Computed values

ordered AlAs0.75Sb0.25 [No. 38]; PBEsol; lowest optical phonon at the zone centre (negative if imaginary) 51.85 cm⁻¹
Ga2NAs [No. 156]; MACE-MPA-0 (machine-learned potential); lowest optical phonon at the zone centre (negative if imaginary) 80.99 cm⁻¹
HfMoN2 [No. 187]; PBE; lowest optical phonon at the zone centre (negative if imaginary) 148.0 cm⁻¹
MnFeO3 [R3c]; PET-OMat-S (machine-learned potential); lowest optical phonon at the zone centre (negative if imaginary) -466.2 cm⁻¹
MoGe [No. 198], in the RuGe lattice; PET-OMat-S (machine-learned potential); lowest optical phonon at the zone centre (negative if imaginary) 120.6 cm⁻¹
zinc-blende InAs, +2% uniaxial deformation along [111]; PBE; lowest optical phonon at the zone centre (negative if imaginary) 195.3 cm⁻¹
Ta3W2N5 [No. 38]; MACE-MPA-0 (machine-learned potential); lowest optical phonon at the zone centre (negative if imaginary) 66.16 cm⁻¹
Li2AgH3 [No. 12]; SevenNet-0+D3(BJ) (machine-learned potential); lowest optical phonon at the zone centre (negative if imaginary) 66.92 cm⁻¹
ordered Ge0.125Si0.875 [No. 25], under 2 GPa pressure; PBEsol; lowest optical phonon at the zone centre (negative if imaginary) 100.7 cm⁻¹
WZ InP; PET-OMat-S+D3(BJ) (machine-learned potential); lowest optical phonon at the zone centre (negative if imaginary) 48.48 cm⁻¹
MgCd2ZnO4 [Pm]; MACE-MPA-0 (machine-learned potential); lowest optical phonon at the zone centre (negative if imaginary) 64.78 cm⁻¹
Al2Ge2O5 [No. 164]; rVV10; lowest optical phonon at the zone centre (negative if imaginary) -151.1 cm⁻¹
Mg2ZnO3 [No. 164], [0001] axis strained by +1.6%, remaining dimensions unchanged; r2SCAN; lowest optical phonon at the zone centre (negative if imaginary) 133.3 cm⁻¹; mean electronic relative permittivity 3.478; long-wavelength refractive index (mean over directions) 1.865; birefringence (extraordinary less ordinary index) -0.009
ordered Mg0.5Zn0.5O [No. 123], +2% uniaxial deformation along [100]; LDA; lowest optical phonon at the zone centre (negative if imaginary) 179.2 cm⁻¹; mean electronic relative permittivity 4.173
Pb2SnS4 [No. 40]; PET-MAD-S 1.6 (machine-learned potential); lowest optical phonon at the zone centre (negative if imaginary) 23.34 cm⁻¹
CoPdNi2 [No. 25]; PET-OMat-S (machine-learned potential); lowest optical phonon at the zone centre (negative if imaginary) 107.4 cm⁻¹
ordered Sc0.5In0.5N [No. 166], -1.5% uniaxial deformation along [0001]; optB88-vdW; lowest optical phonon at the zone centre (negative if imaginary) 138.0 cm⁻¹
sylvanite (AuAgTe4), [010] axis strained by +1.5%, remaining dimensions unchanged; PBEsol; lowest optical phonon at the zone centre (negative if imaginary) 46.61 cm⁻¹
B2 RuAl, under biaxial strain of +2.4% in the (001) plane, other dimensions fixed; revTPSS; lowest optical phonon at the zone centre (negative if imaginary) 295.4 cm⁻¹
PbSn2SSe2 [No. 164], under biaxial strain of -3.6% in the (11-20) plane, other dimensions fixed; PBEsol; lowest optical phonon at the zone centre (negative if imaginary) 61.91 cm⁻¹
Ca2Sc2CAs2 [No. 187], [0001] axis strained by +3.6%, remaining dimensions unchanged; PBEsol; lowest optical phonon at the zone centre (negative if imaginary) 73.73 cm⁻¹
ZrSnTe [No. 129]; LDA; lowest optical phonon at the zone centre (negative if imaginary) 82.92 cm⁻¹
cubic SrHfO3 [Pm-3m]; PBEsol (remark: doubtful); lowest optical phonon at the zone centre (negative if imaginary) -33.14 cm⁻¹
ordered AlAs0.25P0.75 [No. 215]; GFN1-xTB (tight binding); lowest optical phonon at the zone centre (negative if imaginary) 97.33 cm⁻¹
KLaAl2Ge2 [Pmm2]; PET-MAD-S 1.6 (machine-learned potential); lowest optical phonon at the zone centre (negative if imaginary) 60.53 cm⁻¹
MgSiNSb [P3m1], +2% uniaxial strain along [0001]; revPBE; lowest optical phonon at the zone centre (negative if imaginary) 122.2 cm⁻¹
ordered Hg0.5Zn0.5Te [No. 160], +3.6% (11-20) biaxial strain; PBE+D4; lowest optical phonon at the zone centre (negative if imaginary) 44.50 cm⁻¹
WC-type NbN; vdW-DF-cx; lowest optical phonon at the zone centre (negative if imaginary) 525.2 cm⁻¹
NaCuMgTe2 [No. 115]; PET-OMat-S (machine-learned potential); lowest optical phonon at the zone centre (negative if imaginary) 35.92 cm⁻¹
ZrSi7C8 [No. 156]; PBE; lowest optical phonon at the zone centre (negative if imaginary) -37.85 cm⁻¹
SiGe7 [P-43m]; Tersoff (force field); lowest optical phonon at the zone centre (negative if imaginary) 156.7 cm⁻¹
ordered W0.5Mo0.5O3 [No. 11]; PET-MAD-S 1.6 (machine-learned potential); lowest optical phonon at the zone centre (negative if imaginary) -190.2 cm⁻¹